Crystal, Case, Theory, Remark, Result
Ni atom inserted into amorphous TiO₂, "charge state +2, E_F at midgap, averaged over the lowest-energy site of each cell", r2SCAN meta-GGA, not checked against measurements; a learned potential made the glass, formation energy in the Ni-rich limit (bulk Ni reference) -1.71 eV; solution energy (atomic Ni reference) -6.30 eV
gaseous W(CO)4(NCMe), name: (acetonitrile)tetracarbonyltungsten, PBE0-D3(BJ)//ωB97X-D3(BJ), not checked against measurements, ionisation energy (vertical) 7.94 eV; adiabatic ionization energy (AIE) 7.22 eV; E(neutral) − E(anion) with both at the neutral equilibrium geometry 0.95 eV; vertical detachment energy of the anion 2.19 eV
Si-H bond breaking by aqueous HF₂⁻ etchant on silicon (SiH(SiH₃)F-H cluster model), "3 extra explicit H2O, [etchant] = 1 M, associative pathway", PBE0-D3(BJ)/SMD//B3LYP-D4, "this method missed its lab check; no saddle was found, so a constrained structure stands in for it", G(TS1) − G(separated reactants) for Si–F formation at 25 °C 34.7 kJ/mol
clean In₀.₅Ga₀.₅As(110), "etch step (*AsH)(*Cl)GaCl2 → the surface without it + GaCl3(g) (GaCl3 leaving; once the site has reacted with 3 HCl), 1.46 nm² surface cell", RPBE//r²SCAN+rVV10, not checked against measurements; no saddle was found; the alloy is an ordered stand-in, energy barrier 0.51 eV
GaN (P63mc) with Zr on 2.78% of the Ga sites (1.2×10²¹ cm⁻³), "periodic array of neutral dopants, at the undoped r2SCAN lattice, no spin-orbit coupling", LAK on r²SCAN geometries, not checked against measurements, "centroid of the second-lowest Zr d resonance in the conduction band, measured from the valence band maximum 4.92 eV; E − E_V at the bottom of the second-lowest Zr d conduction-band level 4.68 eV; E_top(second-lowest Zr d level, in CB) − E_VBM 5.26 eV; occupation of the second Zr d level from the bottom within the conduction band 0.0 %; Zr weight of the second-lowest Zr d level in the CB 38 %"
low quartz (silicon(IV) oxide), "C–K defect pair (C_O–Kᵢ), charge 0, spin 1/2, about C1 symmetry, nucleus: O with 2 Si at 1.61 to 1.62 Å, 2.78 Å from the atom with the most spin", PBEsol on HSE06 geometries, -, ¹⁷O Fermi contact term -2.10 MHz; ¹⁷O anisotropic HFCC A_aniso (A∥ = A_iso + 2A_aniso) -6.21 MHz; oxygen-17 quadrupole coupling constant (QCC) -4.86 MHz; spin-up minus spin-down electron count in the atom's Voronoi cell 0.037 electrons
O atom in an interstitial position near the boundary between monoclinic HfO₂(001) and amorphous SiO₂, "0.3 Å into the monoclinic HfO2 from interface 2, bonded to 2 O at charge +2, bonded to 2 Hf + 1 Si at charge -2", HSE06 hybrid DFT, one site in one model; the defect moves or rebonds away from this site; its depth differs with its charge; this method missed its lab check, "Fermi contact coupling of 17O at the atom carrying the most spin, charge state +1 -48.4 MHz"
"Si₂H₆/Mo₃Si(110) (Si termination, N(CH₃)₂ precoverage 3.7 nm⁻²)", surface cell area 1.35 nm², r²SCAN+rVV10//rev-vdW-DF2, "the same calculation in rev-vdW-DF2 missed its lab check on clean surfaces; the layer rearranges into a higher form than its reference, and a lower one may exist; an adsorbate has partly split; an adsorbed state may be short-lived; the search may have missed a lower arrangement of the layer", energy of adsorption (negative = exothermic) -1.71 eV; change in adsorption energy relative to the clean surface (positive = weaker binding) 0.16 eV